Simulation summary

Formula; System; Theory; Remark; Stable charge state in the p-type limit (EF at the top of the 4H-SiC valence band) [e]; Most stable charge state when EF lies at the CBM of 4H-SiC [e]
C_Si–H complex near the SiO₂/4H-SiC(11-20) interface; 2.3 Å into the 4H-SiC from interface 1; TASK; "one site in one model; shallow levels aren't counted; its depth differs with its charge"; 1; -1